Computed values

formula & system & theory & remark & ¹⁷⁷Hf isotropic hyperfine parameter a$_{iso}$ [MHz] & ¹⁷⁷Hf dipolar HFC A$_{dip}$ (A∥ = A$_{iso}$ + 2A_dip) [MHz] \\
\hline
monoclinic hafnia & oxygen interstitial next to substitutional titanium on the hafnium site, charge -1, spin 1/2, about C1 symmetry, nucleus: Hf with 7 O at 2.05 to 2.25 Å, 3.16 Å from the atom with the most spin & DD-PBE0 on HSE06 geometries & this charge is never the stable one; the isotropic part lacks core polarization & -10.4 & -0.38 \\